Computed values

crystal; space group; case; functional; remark; result
Lu5Ir2 intermetallic; C2/c; (110) face, 11.6 Å film; HSE06; -; N(E) within ~0.2 eV of E_F 0.585 states/eV per atom
barium gadolinium palladium oxide BaGd2PdO5; P4/mbm; -; r²SCAN; -; largest local magnetic moment (spin contribution) 6.907 Bohr magnetons
HfNi8 intermetallic; I4/mmm; (100) face, 7.6 Å film; r²SCAN; doubtful; work function 4.56 eV
Y8GeSe3S3; R-3m; neutral Y vacancy defect (5-fold site), 30-atom cell; PBEsol; -; N(E) within ~0.4 eV of E_F 0.420 states/eV per atom
C40 WSi2; -; Gd at the W position, 1 in 9; PBEsol; doubtful; "cell spin magnetic moment 7.067 Bohr magnetons; largest local magnetic moment (spin contribution) 6.841 Bohr magnetons"
plutonium cobalt carbide PuCoC2; Amm2; (010) face, 11.2 Å film; PBEsol; doubtful; work function 3.99 eV
Pd4Cu3InSn intermetallic; Cm; -; PET-MAD-S 1.6 (machine-learned potential); -; K_0 126 GPa
Zr3Ti3GeSi2; P-62m; (10-10) surface, 12.2 Å film; PET-OMAD-S (machine-learned potential); -; surface energy γ 2.22 J m⁻²
Ta5Mo2 intermetallic; C2/m; (001) face, 21.5 Å film; HSE06; -; theoretical band gap 0.00 eV
LiC2HO2; P-1; (010) surface, 4.7 Å film; SCAN; -; EA 3.00 eV
In2PBi; I-42d; (110) face, 8.9 Å film; WC; doubtful: it includes the strain energy of another functional's geometry; surface energy γ 0.45 J m⁻²
Pt7Al intermetallic; Fm-3m; -; r²SCAN; -; cell length a 7.839 Å
VWSn intermetallic; I4/mmm; (110) face, 6.7 Å film; HISS; doubtful; net spin moment 0.62 μB/atom
Mg5Rh4Pd intermetallic; P4/mmm; (110) face, 4.4 Å film; r²SCAN; -; surface energy γ 1.59 J m⁻²
hafnium vanadium tin selenide Hf2VSnSe8; P2/m; -; HSE06+D3(BJ); "not the ground state; doubtful: it includes the strain energy of another functional's geometry"; enthalpy of formation -1.02 eV atom⁻¹
LaY4P5; Immm; -; SevenNet-0 (machine-learned potential); without LO-TO splitting; maximum zone-center phonon frequency (no LO-TO splitting) 297 cm^-1